When LaLiSbAs in P4/nmm, #129 is calculated with r2SCAN+rVV10, the net spin moment is 0.00 μB per atom.
We ran r2SCAN+rVV10 on RuAsP in P2₁/c, #14 and found that its net spin moment is 0.00 μB per atom.
When rubidium indium selenide in I4̄2d, #122 is calculated with r2SCAN+rVV10, the net spin moment is 0.00 μB per atom.
When Ag₂CsPS₄ in C2, #5 is calculated with PBEsol, the net spin moment is 0.00 μB per atom.
We ran HSE06+D3 on Zr₂In₇Se₆Cl₉ in P6̄, #174 and found that its net spin moment is 0.00 μB per atom.
When W₂BiO₆ in P4/mmm, #123 is calculated with r2SCAN, the net spin moment is 0.00 μB per atom.
We ran r2SCAN on LiNa₂F₃ in C2/m, #12 and found that its net spin moment is 0.00 μB per atom.
When AlBiBr₆ in P1̄, #2 is calculated with r2SCAN+rVV10, the net spin moment is 0.00 μB per atom.
When PdSiAs in P213 is calculated with r2SCAN+rVV10, the net spin moment is 0.00 μB per atom.
We ran r2SCAN+rVV10 on YK₂SbSe₄ in P2/m, #10 and found that its net spin moment is 0.00 μB per atom.
When CaAg2Cl4 in Cmmm is calculated with r2SCAN+rVV10, the net spin moment is 0.00 μB per atom.
When SrCdHfSnO6 in R3 is calculated with HSE06, the net spin moment is 0.00 μB per atom.